At the r2SCAN with spin–orbit coupling level, TiMn5Al4 (P4/mmm) shows a local orbital moment on Ti for spin quantisation along the c axis of -0.014 μB and a local orbital moment on Ti for spin quantisation along the a axis of -0.013 μB. At the r2SCAN with spin–orbit coupling level, LaCo2Ga2 (P4/nmm) shows a local orbital moment on La for spin quantisation along the c axis of -0.006 μB and a local orbital moment on La for spin quantisation along the a axis of -0.006 μB.